Simulation summary

1. CaZrO3 (perovskite), (111) film, 0% epitaxial strain, P21/c structure, pseudocubic cell with a ≤ b ≤ c: PBEsol on r²SCAN+rVV10 geometries (remark: not checked against measurements) mean Z*aa(O) -2.70 e, ⟨Z*bb⟩ of O -2.76 e, mean cc component of the Born effective charge tensor of O -2.76 e
2. amorphous In-Ga-Zn-O (In:Ga:Zn = 3:1:1), In atom (bonded to 6 O; 3.94 Å from the defect) at interstitial H (charge +1; as a hydroxyl; nearest metals In at 2.4 Å, In at 2.8 Å, Zn at 2.8 Å, In at 2.8 Å and In at 2.9 Å): LAK on r²SCAN geometries (remark: such values missed their lab check, which had only other elements; a learned potential made the glass) ¹¹⁵In quadrupolar coupling constant C_Q -166 MHz